Calculated properties

According to DFT (r2SCAN), RhSbTe (space group #31) has a volume of 23.1 Å^3/atom.